Simulation summary

zinc-blende SiGe, Mn dopant on a Si site, ordered alloy, S = 2 center, net charge -1, symmetry ~Cs; r²SCAN on HSE06 geometries (remark: may be spin-contaminated); summed spin population Σρ(Ge): -0.27 electrons; summed spin population Σρ(Mn): 4.24 electrons; summed spin population Σρ(Si): 0.02 electrons